- ordered Zr₀.₅Ti₀.₅Si (Amm2): DFT-HSE06 calculated electronic band gap 0.00 eV
- HfSe2 (Pca21): DFT-r2SCAN minimum optical phonon frequency ω_min at the Γ point (imaginary modes negative) 60.93 1/cm